1. Hf3(BO3)4 (space group No. 148): DFT (PBE) net spin moment 0.00 μ_B/atom
2. NaLuAu2Cl6 (space group No. 2): r2SCAN meta-GGA net spin moment 0.00 μ_B/atom
3. GeH3Br (space group Cmc21): r2SCAN+D4 net spin moment 0.00 μ_B/atom
4. Nb3SnH (space group P42/mmc): r2SCAN meta-GGA net spin moment 0.00 μ_B/atom
5. Sc2FeCo3 (space group No. 166): r2SCAN meta-GGA net spin moment 0.84 μ_B/atom
6. half-Heusler LiMgBi (space group No. 216): HSE06 hybrid DFT net spin moment 0.00 μ_B/atom
7. MgCdP8 (space group P-1): r2SCAN meta-GGA net spin moment 0.00 μ_B/atom
8. LiSc2NbC2 (space group No. 166): r2SCAN meta-GGA net spin moment 0.00 μ_B/atom
9. CuPt-type In0.5Al0.5P: HSEsol net spin moment 0.00 μ_B/atom
10. LuMnFeO4 (space group P21/m): r2SCAN meta-GGA net spin moment 0.00 μ_B/atom
11. AsCl2F (space group No. 19): r2SCAN+rVV10 net spin moment 0.00 μ_B/atom
12. LaHf4Zn8 (space group No. 139): r2SCAN meta-GGA (remark: the magnetic order is undecided) net spin moment 0.15 μ_B/atom